## β-Ga₂O₃ (C2/m), Al replacing Ga next to Ca replacing Ga, charge +1, spin 1, on the Ga site with 6 O at a mean 2.00 Å and the Ga site with 6 O at a mean 2.00 Å, about C1 symmetry, nucleus: Ga with 4 O at 1.80 to 1.90 Å, 1.9 Å from the atom with the most spin
DD-PBE0 on HSE06 geometries results
e²qQ/h for ⁶⁹Ga: 35.8 MHz
integrated spin magnetization in the atom's Voronoi volume: -0.005 electrons

## α-GaN, Fe replacing Ga next to Li replacing Ga, charge -2, spin 5/2, about Cs symmetry, nucleus: Ga with 4 N at 1.88 to 1.98 Å, 3.15 Å from the atom with the most spin, mean of 2 alike
HSE06 hybrid DFT results
e²qQ/h for ⁶⁹Ga: -24.0 MHz
electric field gradient asymmetry parameter: 0.11
integrated spin magnetization in the atom's Voronoi volume: 0.007 electrons
PAW-sphere s spin population of the atom: 0.002 electrons
atomic p spin population ρp (PAW sphere): 0.003 electrons
integrated d spin density inside the atomic PAW sphere: 0.003 electrons

## alpha-Al2O3 (R-3c), C on O's site next to Ga on Al's site, charge +3, spin 1/2, about C1 symmetry, nucleus: Ga with 5 O at 1.91 to 2.05 Å and 1 C at 2.12 Å, part of the defect, 2.12 Å from the atom with the most spin
HSE06 hybrid DFT results
e²qQ/h for ⁶⁹Ga: 19.2 MHz
electric field gradient asymmetry parameter: 0.15
integrated spin magnetization in the atom's Voronoi volume: 0.034 electrons
PAW-sphere s spin population of the atom: 0.006 electrons
atomic p spin population ρp (PAW sphere): 0.018 electrons
integrated d spin density inside the atomic PAW sphere: 0.016 electrons